Calculated properties

| formula | symmetry | method | remark | result |
|---|---|---|---|---|
| chromium beryllium tin antimonide CrBe$_7$Sn$_8$Sb$_{16}$ | #82 | DFT-r2SCAN | the magnetic order is undecided | max. atomic moment 3.58 μ_B; J$_s$ 0.05 T; modulus of the electron spin polarization P(E$_F$) 100 %; FM stabilisation energy against the most favourable competing order 2 meV per magnetic atom |
| intermetallic VFe$_4$Co | #123 | DFT-r2SCAN | - | max. atomic moment 2.96 μ_B; J$_s$ 1.71 T; modulus of the electron spin polarization P(E$_F$) 22 % |
| barium calcium manganese oxide Ba$_{17}$Ca$_9$MnO$_{27}$ | #156 | PBE0 | the magnetic order is undecided | max. atomic moment 3.92 μ_B; J$_s$ 0.06 T |
| zirconium aluminum oxide Zr$_{10}$Al$_6$O | #162 | DFT-r2SCAN | - | max. atomic moment 0.24 μ_B; J$_s$ 0.00 T; modulus of the electron spin polarization P(E$_F$) 0.00 %; FM stabilisation energy against the most favourable competing order -5 meV per magnetic atom |